Calculated properties

DFT-PBEsol run on ZrTiSi (Ima2, orthorhombic) finished: density of electronic states g(E) within roughly 0.2 eV on either side of the Fermi level = 0.561 states/eV per atom, Hill shear modulus = 93.64 GPa, Young's modulus (Voigt–Reuss–Hill average) = 229.1 GPa, direction-averaged ω_p = 3.079 eV, bulk resistivity × MFP, directional mean = 19.16 10⁻¹⁶ Ω m², Poisson's ratio ν_H in the Hill approximation = 0.224
DFT (LDA) run on YScIn6 (P4/mmm, tetragonal) finished: density of electronic states g(E) within roughly 0.2 eV on either side of the Fermi level = 0.548 states/eV per atom